tetragonal Fe₂Pt₅Ni₃ (P4/mmm, no. 123); PET-OMat-S (machine-learned potential); elastic constant C44: 104.5 GPa; Poisson's ratio (Hill average): 0.273; longitudinal speed of sound in a polycrystal: 4.181 km/s; transverse speed of sound in a polycrystal: 2.337 km/s; elastic Debye temperature: 324.6 K
orthorhombic HfNbN₂ (Pbcm, no. 57), (100) surface plane, 12.2 Å thick; DFT-PBEsol; surface energy: 2.74 J/m2